reaction MoH2Cp2* → MoHCp2* + H* on Mo(110) precovered with 4.6 H per nm², 1.75 nm² cell by optB88-vdW//rev-vdW-DF2 (remark: the same calculation in rev-vdW-DF2 missed its lab check on clean surfaces' barriers) => reaction barrier measured from the adsorbed reactant 0.32 eV, E_TS − E(gas-phase reactant) -3.98 eV